Computed values

r²SCAN run on Pu3BaK4O12 (Im-3m, no. 229) finished: saturation magnetisation μ_0M_s = 0.21 T
r²SCAN run on Mn5V3Zr4 (Amm2, no. 38) finished: saturation magnetisation μ_0M_s = 0.28 T, spin polarisation at the Fermi level = -14 %
r²SCAN run on Ba2PuO10P2 (C2/m, no. 12) finished: saturation magnetisation μ_0M_s = 0.10 T
r²SCAN run on Co5Fe2Ge (Pbam, no. 55) finished: saturation magnetisation μ_0M_s = 1.76 T, spin polarisation at the Fermi level = -47 %
r2SCAN+U run on NpCs3F6 (C2/m, no. 12) finished: saturation magnetisation μ_0M_s = 0.18 T
r²SCAN run on MoPd12Sn3 (P4/mmm) finished: saturation magnetisation μ_0M_s = 0.061 T, spin polarisation at the Fermi level = 52 %
r²SCAN run on HfYSi (P4/nmm, no. 129) finished: saturation magnetisation μ_0M_s = 0.007 T, spin polarisation at the Fermi level = -19 %
r2SCAN+U+rVV10 run on KCaMnBr6 (P-31c) finished: saturation magnetisation μ_0M_s = 0.16 T, spin polarisation at the Fermi level = 100 %
r2SCAN+rVV10 run on UBa4N4 (C2/m, no. 12) finished: saturation magnetisation μ_0M_s = 0.019 T, spin polarisation at the Fermi level = 21 %
r²SCAN run on ZnFe6V5 (Immm, no. 71) finished: saturation magnetisation μ_0M_s = 0.48 T, spin polarisation at the Fermi level = -13 %
r²SCAN run on Al6CuCo5 (Cmmm, no. 65) finished: saturation magnetisation μ_0M_s = 0.004 T, spin polarisation at the Fermi level = -14 %
r²SCAN run on CoZr2Sc (P4mm, no. 99) finished: saturation magnetisation μ_0M_s = 0.12 T, spin polarisation at the Fermi level = 17 %
r²SCAN run on GaCo3 (Immm, no. 71) finished: saturation magnetisation μ_0M_s = 1.31 T, spin polarisation at the Fermi level = -50 %
r²SCAN run on Pt2NiB (Pnma, no. 62) finished: saturation magnetisation μ_0M_s = 0.13 T, spin polarisation at the Fermi level = -45 %
r2SCAN+U+rVV10 run on VCu2Rb3Cl9 (P-3m1, no. 164) finished: saturation magnetisation μ_0M_s = 0.10 T, spin polarisation at the Fermi level = -100 %
r²SCAN run on V2Rh3Pt3 (Pm) finished: saturation magnetisation μ_0M_s = 0.005 T, spin polarisation at the Fermi level = -16 %
r²SCAN run on MgEuSi2O6 (C2/c, no. 15) finished: saturation magnetisation μ_0M_s = 0.71 T
r2SCAN+rVV10 run on PuNaGe2Br8 (P2/m, no. 10) finished: saturation magnetisation μ_0M_s = 0.16 T
r²SCAN run on Li2GdIO6 (R-3) finished: saturation magnetisation μ_0M_s = 0.69 T
r²SCAN run on ZnMgLaCa (P4mm, no. 99) finished: saturation magnetisation μ_0M_s = 0.027 T, spin polarisation at the Fermi level = 0.0 %
r2SCAN+U run on MoNbMgO6 (P42nm, no. 102) finished: saturation magnetisation μ_0M_s = 0.12 T
r2SCAN+U run on CrMgF5 (P212121, no. 19) finished: saturation magnetisation μ_0M_s = 0.44 T
r²SCAN run on ZnFe2 (I41/amd, no. 141) finished: saturation magnetisation μ_0M_s = 1.65 T, spin polarisation at the Fermi level = -37 %
r²SCAN run on Ag2PtPd2 (R-3m, no. 166) finished: saturation magnetisation μ_0M_s = 0.10 T, spin polarisation at the Fermi level = -26 %
r2SCAN+U run on CrMgLiF6 (P-31c, no. 163) finished: saturation magnetisation μ_0M_s = 0.38 T
r2SCAN+U run on EuMoP2O8 (P-1, no. 2) finished: saturation magnetisation μ_0M_s = 0.68 T, spin polarisation at the Fermi level = 100 %
r2SCAN+rVV10 run on C10H10CuN6O6 (P-1) finished: saturation magnetisation μ_0M_s = 0.034 T
r2SCAN+U+rVV10 run on C14H20MnN2O14 (P-1, no. 2) finished: saturation magnetisation μ_0M_s = 0.12 T
r2SCAN+rVV10 run on Bi3Co2La7 (Cmmm, no. 65) finished: saturation magnetisation μ_0M_s = 0.027 T, spin polarisation at the Fermi level = -1 %
r2SCAN+U run on VMg3Rb4F12 (Im-3m, no. 229) finished: saturation magnetisation μ_0M_s = 0.13 T
r2SCAN+rVV10 run on CrAg3Se4 (P-43m, no. 215) finished: saturation magnetisation μ_0M_s = 0.062 T, spin polarisation at the Fermi level = 47 %
r2SCAN+U run on KFeAsF6 (C2) finished: saturation magnetisation μ_0M_s = 0.31 T